First-principles data

We ran r²SCAN on Ba2Pt6GaAs in R-3m and found that its distance between the nearest platinum and arsenic atoms is 2.45 Å, its distance between the nearest platinum and gallium atoms is 2.53 Å and its distance between the nearest barium and platinum atoms is 3.30 Å.
We ran r²SCAN on Co6 Ga1 Mn5 in #65 and found that its distance between the nearest manganese and cobalt atoms is 2.43 Å and its distance between the nearest cobalt and gallium atoms is 2.48 Å.
We ran r2SCAN+rVV10 on AgPt4Te8 in F-43m and found that its distance between the nearest platinum and tellurium atoms is 2.68 Å and its distance between the nearest silver and tellurium atoms is 2.71 Å.
We ran r²SCAN on Cr3 Si2 V3 in #25 and found that its distance between the nearest vanadium and chromium atoms is 2.28 Å, its distance between nearest vanadium atoms is 2.28 Å, its distance between nearest chromium atoms is 2.29 Å, its distance between the nearest chromium and silicon atoms is 2.55 Å and its distance between the nearest vanadium and silicon atoms is 2.55 Å.
We ran r²SCAN on Mo1 Nb4 in #87 and found that its distance between the nearest niobium and molybdenum atoms is 2.79 Å.
We ran r²SCAN on Ag1 Cu3 Se2 in #12 and found that its distance between the nearest copper and selenium atoms is 2.35 Å and its distance between the nearest silver and copper atoms is 2.73 Å.
We ran r2SCAN+rVV10 on As1 La4 Sb1 Te2 in #10 and found that its distance between the nearest lanthanum and arsenic atoms is 3.08 Å, its distance between the nearest lanthanum and antimony atoms is 3.17 Å and its distance between the nearest lanthanum and tellurium atoms is 3.24 Å.
We ran r2SCAN+rVV10 on Br1 Cl1 H1 U1 in #160 and found that its distance between the nearest uranium and hydrogen atoms is 2.28 Å, its distance between the nearest uranium and chlorine atoms is 2.88 Å and its distance between the nearest hydrogen and bromine atoms is 3.00 Å.